{"compound": "SrCuNiP2", "space_group": "I-4m2", "system": "substitutional Ag on the Ni site, 1-in-5 replacement", "method": "mBEEF", "remark": "doubtful: it includes the strain energy of another functional's geometry", "substitution energy [eV]": 0.78}
{"compound": "IrB", "space_group": "Cmcm", "system": "substitutional Co on the Ir site, 1-in-16 replacement", "method": "HSE", "substitution energy [eV]": 1.30}
{"compound": "TiCu6Al", "space_group": "Pmm2", "system": "substitutional Si on the Al site, 1-in-4 replacement", "method": "SG4", "remark": "doubtful: it includes the strain energy of another functional's geometry", "substitution energy [eV]": 0.48}
{"compound": "Sr3Pd4Sn7", "space_group": "P-1", "system": "substitutional Ag on the Pd site (5-fold site), 1-in-8 replacement", "method": "WC", "remark": "doubtful: it includes the strain energy of another functional's geometry", "substitution energy [eV]": 1.04}
{"compound": "MAX-phase Ta2GaC", "system": "substitutional Sn on the Ga site, 1-in-8 replacement", "method": "PET-OMat-S (machine-learned potential)", "substitution energy [eV]": 0.67}
{"compound": "Sn2TiO4", "space_group": "P4_2/mbc", "system": "substitutional Ir on the Sn site, 1-in-8 replacement", "method": "MS-B86bl", "remark": "doubtful: it includes the strain energy of another functional's geometry", "substitution energy [eV]": 4.85}
{"compound": "Y2Pt3AuAl4", "space_group": "P-4m2", "system": "substitutional Ni on the Pt site (4-fold site), 1-in-12 replacement", "method": "GGA-PBEsol", "substitution energy [eV]": 1.17}
{"compound": "ZnMoO4", "system": "Cd substituting for Zn in a sheet, 1 in 6", "method": "N12", "remark": "doubtful: it includes the strain energy of another functional's geometry", "substitution energy [eV]": 0.82}